According to r2SCAN+rVV10, RbPu₂Cl₇ (rubidium plutonium chloride) (Cmmm) has a ΔEf of -2.43 eV/atom.
According to r2SCAN+rVV10, Rb₂SiOS₂ (C2/m) has a ΔEf of -1.76 eV/atom.
At the r2SCAN level, the Ca-Pd-In-Al compound Ca₂Pd₅InAl₂ (P4/mbm) shows a ΔEf of -0.76 eV/atom.
At the r2SCAN level, Sc5Ir4Pt (P4/mmm) shows a ΔEf of -1.15 eV/atom.